Computed values

ZnGaAlO4 (space group Imma), Zn_Al^×, cell size N_atoms = 28 by DFT-PBEsol (remark: doubtful: the moment doesn't fit the electron count, so bands are partly filled on this k-mesh) -> net spin moment of the cell 0.707 μB, largest spin moment on one atom 0.090 μB
ordered LiSbSe1.5S0.5 (space group Pm) by DFT-PBE -> formation energy -0.62 eV/atom
spinel zinc indate, Ge_In, 25% Ge-doped by PW91 -> calculated widest gap near the Fermi level 0.998 eV, calculated gap between filled and empty levels 0.000 eV
(100)-oriented SnGeSi surface (space group C2/m), 18.6-Å-thick slab passivated with hydrogen by DFT (r2SCAN) -> calculated band gap 0.51 eV
(11-20)-oriented Cd2HgS2Se surface (space group P3m1), 6.4 Å thick layer by PET-MAD-S 1.6 (machine-learned potential) -> surface energy 0.38 J/m2
NaSbSSe (space group R3m), (11-20) surface, 4.1 Å film by HSE06@PBE -> electron affinity 2.65 eV
ordered Ga0.5Al1.5BN3 (space group Cm) by DFT-PBE -> mean distance from Al to its 4 nearest neighbours 1.887 Å
ordered GaSe0.5S0.5 (space group Cm), 2D slab, 4-layer stack by PBE0@PBE (remark: doubtful) -> electron affinity 3.11 eV
CuS2 (space group Pa-3), neutral Cu vacancy, 24-atom cell by DFT (r2SCAN) -> density of states within about 0.4 eV of the Fermi level 0.487 states/eV per atom
Zr3Sn3N8 (space group R-3m) by DFT-PBE -> lattice constant a 6.466 Å, lattice constant c 15.96 Å
B2 RuTi (space group Pm-3m), Zn substituting for Ti, 12.5% Zn by DFT (r2SCAN) -> lattice constant a 3.059 Å, mean distance from the doped site to its 8 nearest neighbours 2.664 Å, change in volume per atom -1.071 %
AlB2P2As (space group P3m1), (11-20) surface, 10.0 Å film by DFT-PBEsol -> density of states within about 0.2 eV of the Fermi level 0.131 states/eV per atom
(100)-oriented MgCoO2 surface (space group Pmn21), 9.8 Å thick layer by PBE0 (remark: not the ground state) -> largest spin moment on one atom 2.494 μB
TaNb2C3 (space group R32) by DFT (r2SCAN) -> volume 11.6 Å³/atom
ordered In0.75Al0.25P0.75As0.25 (space group Aem2) by DFT-PBEsol -> calculated band gap 0.85 eV
WTaO4 (space group P-421m), Vac_W^×, supercell size: 24 atoms, reference: pure elements by revPBE (remark: doubtful: it includes the strain energy of another functional's geometry) -> formation energy -0.62 eV
ZrTi2N2O (space group I4mm), (110) surface, 8.7 Å film by DFT (r2SCAN) -> work function 2.20 eV
(10-10)-oriented Mn3Ir surface (space group P63/mmc), 13.4 Å thick layer by r²SCAN+rVV10 (remark: doubtful) -> density of states within about 0.2 eV of the Fermi level 0.906 states/eV per atom
ordered W0.25Mo0.75S2 (space group Pmm2), Vac_S^× (site 4 of 4), supercell size: 24 atoms, reference: pure elements by optB86b-vdW (remark: doubtful: it includes the strain energy of another functional's geometry) -> formation energy 3.23 eV
Ge2Si (space group P3m1), Vac_Si^× (site 4 of 4), cell size N_atoms = 36 by DFT-PBE -> calculated gap between filled and empty levels 0.000 eV
NbWS2Te2 (space group P-6m2), P_S, 25% P-doped by r²SCAN+rVV10 -> lattice constant a 3.363 Å, lattice constant c 13.40 Å, mean distance from the doped site to its 3 nearest neighbours 2.437 Å, change in volume per atom -0.601 %
(111)-oriented L12 TaCo3 surface (space group Pm-3m), 4.1 Å thick layer by SevenNet-0 (machine-learned potential) -> surface energy 1.97 J/m2
(101)-oriented RhPb2 surface (space group I4/mcm), 11.0 Å thick layer by r²SCAN+rVV10 -> work function 4.10 eV
(11-20)-oriented HgAs2O6 surface (space group P-31m), 9.9 Å thick layer by HSE06@PBE -> calculated smallest direct gap 3.160 eV
Ti3GeS4Se4, 2D slab by DFT (LDA) (remark: doubtful: it includes the strain energy of another functional's geometry) -> formation energy -0.96 eV/atom
MgGa2GeN4 (space group Pmm2), In_Ge, biaxially strained by +2% in the ordered crystal's own (001) plane, 1 out of 4 by DFT-PBEsol -> substitution energy 2.08 eV
GaAl4P5 (space group R3m) by DFT-PBE -> volume 20.9 Å³/atom
(100)-oriented NbMo surface (space group Cmmm), 9.7 Å thick layer by DFT-PBE -> mean distance to the nearest neighbour 2.706 Å, distance between the film's outermost nuclei 7.988 Å, shortest distance between two atoms 2.644 Å
(010)-oriented MgZn2O3 surface (space group Imm2), 19.6 Å thick layer by DFT-PBE -> mean distance to the nearest neighbour 1.967 Å, distance between the film's outermost nuclei 17.85 Å, shortest distance between two atoms 1.870 Å
(11-20)-oriented InGaNAs surface (space group R3m), 5.6 Å thick layer by PBE+D3(BJ) -> calculated band gap 0.17 eV
Mg4InSb (space group R-3m), Ga_Sb, 1 of 4 replaced by DFT-PBEsol -> density of states within about 0.4 eV of the Fermi level 0.251 states/eV per atom
Ge3SiO8 (space group C2), In substituting for Ge (site 2 of 2), 1 in 6 by DFT (LDA) (remark: doubtful: it includes the strain energy of another functional's geometry) -> substitution energy 3.27 eV